First-principles data

| compound | symmetry | case | method | remark | result |
|---|---|---|---|---|---|
| NiSi2 | Fm-3m | - | CHGNet 0.3.0 (machine-learned potential) | - | elastic modulus C11 94.52 GPa; elastic modulus C12 115.7 GPa; elastic modulus C44 -88.15 GPa |
| HfCdRb2S4 | P-6m2 | - | PET-OMat-S (machine-learned potential) | - | elastic modulus C11 41.26 GPa; elastic modulus C12 42.46 GPa; elastic modulus C13 7.68 GPa; elastic modulus C33 15.16 GPa; elastic modulus C44 4.60 GPa |
| cubic Ag2O | - | - | SevenNet-l3i5 (machine-learned potential) | - | elastic modulus C11 70.73 GPa; elastic modulus C12 72.64 GPa; elastic modulus C44 1.12 GPa |
| Al2NdBO6 | R32 | - | MACE-MPA-0 (machine-learned potential) | not the ground state | elastic modulus C11 197.8 GPa; elastic modulus C12 252.2 GPa; elastic modulus C13 37.68 GPa; elastic modulus C33 266.9 GPa; elastic modulus C44 -17.47 GPa |
| Mn | Im-3m | - | PET-OMat-S (machine-learned potential) | - | elastic modulus C11 108.7 GPa; elastic modulus C12 114.1 GPa; elastic modulus C44 109.8 GPa |
| CoAgO2 | R-3m | at the lattice parameters of NaCoO2 | MACE-MPA-0 (machine-learned potential) | - | elastic modulus C11 371.9 GPa; elastic modulus C12 221.9 GPa; elastic modulus C13 291.2 GPa; elastic modulus C33 404.1 GPa; elastic modulus C44 -10.57 GPa |
| MgSn | Fm-3m | - | r2SCAN | doubtful: the cell is unstable against strain in DFT | elastic modulus C11 96.01 GPa; elastic modulus C12 16.42 GPa; elastic modulus C44 -16.65 GPa |
| NiPt | Pm-3m | - | PBE | doubtful: the cell is unstable against strain in DFT | elastic modulus C11 173.2 GPa; elastic modulus C12 240.2 GPa; elastic modulus C44 131.5 GPa |
| Cd2AsBr | R3m | - | PBE+D3(BJ) | doubtful: the cell is unstable against strain in DFT | elastic modulus C11 48.34 GPa; elastic modulus C12 53.25 GPa; elastic modulus C13 12.68 GPa; elastic modulus C33 34.06 GPa; elastic modulus C44 4.02 GPa |
| Al2Ni5Pt | R-3m | - | PET-OMat-S (machine-learned potential) | - | elastic modulus C11 292.1 GPa; elastic modulus C12 149.2 GPa; elastic modulus C13 118.6 GPa; elastic modulus C33 324.5 GPa; elastic modulus C44 28.74 GPa |
| ZnPb6S7 | R-3m | - | MACE-MPA-0 (machine-learned potential) | - | elastic modulus C11 14.09 GPa; elastic modulus C12 97.73 GPa; elastic modulus C13 42.95 GPa; elastic modulus C33 80.43 GPa; elastic modulus C44 11.83 GPa |
| HgSiN2 | P3m1 | - | MACE-MPA-0 (machine-learned potential) | - | elastic modulus C11 194.9 GPa; elastic modulus C12 67.85 GPa; elastic modulus C13 127.5 GPa; elastic modulus C33 421.6 GPa; elastic modulus C44 -0.32 GPa |
| Sb2CS | R3m | - | PET-MAD-S 1.6 (machine-learned potential) | - | elastic modulus C11 106.3 GPa; elastic modulus C12 52.49 GPa; elastic modulus C13 9.68 GPa; elastic modulus C33 190.4 GPa; elastic modulus C44 -15.31 GPa |
| omega-phase Nb | - | - | GFN1-xTB (tight binding) | - | elastic modulus C11 88.67 GPa; elastic modulus C12 96.38 GPa; elastic modulus C13 49.32 GPa; elastic modulus C33 256.8 GPa; elastic modulus C44 -16.95 GPa |
| NaCl-type LuSe | - | - | PET-OMat-S (machine-learned potential) | - | elastic modulus C11 201.0 GPa; elastic modulus C12 32.19 GPa; elastic modulus C44 0.22 GPa |
| Ni3Co | P4/mmm | - | PET-OMat-S (machine-learned potential) | - | elastic modulus C11 155.5 GPa; elastic modulus C12 250.0 GPa; elastic modulus C13 159.8 GPa; elastic modulus C33 299.4 GPa; elastic modulus C44 132.6 GPa |
| PbZnS2 | P3m1 | - | PBE | doubtful: the cell is unstable against strain in DFT | elastic modulus C11 68.97 GPa; elastic modulus C12 28.17 GPa; elastic modulus C13 20.89 GPa; elastic modulus C33 46.41 GPa; elastic modulus C44 -11.40 GPa |
| Ga5B2N7 | R3m | - | GFN1-xTB (tight binding) | - | elastic modulus C11 105.8 GPa; elastic modulus C12 202.2 GPa; elastic modulus C13 92.38 GPa; elastic modulus C33 312.4 GPa; elastic modulus C44 66.24 GPa |
| V2GdPbO5 | P4/mmm | - | CHGNet 0.3.0 (machine-learned potential) | - | elastic modulus C11 126.2 GPa; elastic modulus C12 112.9 GPa; elastic modulus C13 92.67 GPa; elastic modulus C33 150.6 GPa; elastic modulus C44 -8.08 GPa |
| MgGeSn2N4 | I-4 | - | PET-MAD-S 1.6 (machine-learned potential) | - | elastic modulus C11 167.2 GPa; elastic modulus C12 83.68 GPa; elastic modulus C13 105.9 GPa; elastic modulus C33 137.0 GPa; elastic modulus C44 -378.8 GPa |
| HfSnGe2 | R3m | - | MACE-MPA-0 (machine-learned potential) | - | elastic modulus C11 61.83 GPa; elastic modulus C12 43.32 GPa; elastic modulus C13 50.45 GPa; elastic modulus C33 67.03 GPa; elastic modulus C44 -2.64 GPa |
| PdWGe | P4/nmm | - | PET-OMAD-S (machine-learned potential) | - | elastic modulus C11 216.8 GPa; elastic modulus C12 200.6 GPa; elastic modulus C13 127.9 GPa; elastic modulus C33 340.2 GPa; elastic modulus C44 -37.24 GPa |
| SnTiCa2O6 | Fm-3m | - | MACE-MPA-0 (machine-learned potential) | doubtful: the cell is unstable against strain in DFT | elastic modulus C11 310.5 GPa; elastic modulus C12 93.37 GPa; elastic modulus C44 -316.1 GPa |
| Zn3Cs2N2Te | P6/mmm | - | SevenNet-l3i5 (machine-learned potential) | - | elastic modulus C11 86.56 GPa; elastic modulus C12 62.68 GPa; elastic modulus C13 -2.73 GPa; elastic modulus C33 21.78 GPa; elastic modulus C44 -2.30 GPa |